Task: estimate the PET-OMat-S (machine-learned potential) result for InAl3Rh2Ir2Fe4Hf4 (Fmm2, No. 42).
Answer: B0 183 GPa

Task: estimate the PET-OMat-S (machine-learned potential) result for Tl(Si) in SrSi2-type barium disilicide (1 in 32).
Answer: ΔE_sub 0.5 eV

Q: What does r2SCAN+rVV10 give for neutral V(Ga) (site 2 of 3) in Al2Ga5InN8 (C222, No. 21) (32-atom cell, from the pure elements)?
A: The defect formation enthalpy ΔHf is 7.4 eV.

Q: What does rVV10 give for neutral V(Se) (site 4 of 4) in Sc2GeSe4 (R3m, No. 160) (28-atom cell)?
A: The N(E) within ~0.4 eV of EF is 0.264 states/eV per atom.

Q: What does r2SCAN+D3(BJ)-ATM give for Rb(Ba) (9-fold site) in Sc4Ba3O9 (R-3m, No. 166) (8.33% Rb) (remark: doubtful: the moment doesn't fit the electron count, so bands are partly filled on this k-mesh)?
A: The net μ_spin per cell is 0.851 Bohr magnetons and the largest atomic spin magnetic moment is 0.051 Bohr magnetons.

Q: What does DFT (PBEsol) give for neutral N(i) in Sc5YS6 (C2/m, No. 12) (36-atom cell)?
A: The N(E) within ~0.4 eV of EF is 0.460 states/eV per atom.

Q: What does rev-vdW-DF2+SOC give for Ce2GeCl2 (P-3m1, No. 164)?
A: The largest atomic spin magnetic moment is 0.790 Bohr magnetons and the largest single-atom μ_orb (magnitude) is 0.676 Bohr magnetons.

Q: What does r2SCAN meta-GGA give for TiIrCoSi (F-43m) (remark: not the ground state)?
A: The magnetic moment is 0.5 μB/atom.

Task: estimate the r2SCAN+D4 result for neutral Se(Po) in Ba3Se2Po (P-3m1, No. 164) (24-atom cell, from the pure elements).
Answer: defect formation enthalpy ΔHf -1.0 eV

Task: estimate the HISS+SOC result for the AgSbSe(010) surface (Pnma, No. 62) (6.4 Å film).
Answer: valence band maximum below the vacuum level 5.5 eV

Q: What does mTASK give for the SnAg(110) surface (I4/m, No. 87) (7.5 Å film)?
A: The electron work function is 3.9 eV.

Task: estimate the DFT (PBEsol) result for Ir2NbYSb2 (Pmn21, No. 31).
Answer: softest optical mode frequency at q = 0 (negative if unstable) 73.24 cm-1

Task: estimate the HSE06 hybrid DFT result for Sn(Al) in Al2ZnSc2 (P4/mbm, No. 127) (1 in 16).
Answer: ΔE_sub -0.1 eV

Task: estimate the SOGGA result for CuPt2Co2 (Imm2, No. 44).
Answer: N(E) within ~0.2 eV of EF 1.049 states/eV per atom, DOS spin polarization near EF -60.46 % and largest atomic spin magnetic moment 1.779 Bohr magnetons

Q: What does r2SCAN meta-GGA give for the HfBaSe3(110) surface (Cmcm, No. 63) (10.0 Å film)?
A: The valence band maximum below the vacuum level is 5.4 eV.

Q: What does DFT (PBEsol) give for Al3PtMg3Ge2 (P-62m, No. 189)?
A: The B0 is 85 GPa.

Q: What does DFT (PBEsol) give for the Ga3PAs2(110) surface (C2221, No. 20) (5.3 Å film) (remark: doubtful: the cells may differ in a second way, such as a distortion that only some of them made, so their differences needn't come from the stated change)?
A: The computed minimum direct band gap is 1.176 eV.

Q: What does r2SCAN meta-GGA give for FeCu3Se4 (P-43m, No. 215)?
A: The N(E) within ~0.4 eV of EF is 0.446 states/eV per atom and the largest atomic spin magnetic moment is 3.147 Bohr magnetons.

Q: What does r2SCAN+SOC give for the Nb3B2(101) surface (P4/mbm, No. 127) (8.7 Å film) (remark: doubtful: it includes the strain energy of another functional's geometry)?
A: The surface energy σ is 3.4 J m-2.

Q: What does r2SCAN meta-GGA give for ZnCd5Se5Te (P1, No. 1)?
A: The lattice parameter along the a axis is 4.339 Å, the lattice constant b is 7.082 Å and the lattice parameter c is 11.47 Å.

Task: estimate the r2SCAN meta-GGA result for Ba(K) in FeKFCl2 (P4/mmm, No. 123) (1 in 6).
Answer: lattice parameter along the a axis 5.064 Å, lattice parameter c 3.970 Å, average of the 22 shortest interatomic distances from the doping site 3.669 Å and relative change in mean atomic volume 1.396 %

Q: What does DFT-LDA give for the Sn2Ti3N5(100) surface (C2/m, No. 12) (15.0 Å film)?
A: The computed electronic band gap is 0.0 eV.

Task: estimate the DFT-LDA result for neutral V(Mg) (next to 8 Mg, 5 Pt and 2 Zr) in Pt2ZrMg3 (Pmc21, No. 26) (24-atom cell, from the pure elements) (remark: doubtful: it includes the strain energy of another functional's geometry).
Answer: defect formation enthalpy ΔHf 2.2 eV

Task: estimate the HSE06 hybrid DFT result for Pt8W (I4/mmm, No. 139).
Answer: computed electronic band gap 0.0 eV